ordered NiGa0.25Al0.75 (R3)
functional: r²SCAN
bulk resistivity times mean free path along the axis where the product is largest: 23.1 ×10⁻¹⁶ Ω m²

Mg4Au5Al (P4/mmm)
functional: r²SCAN
bulk resistivity times mean free path along the axis where the product is largest: 12.5 ×10⁻¹⁶ Ω m²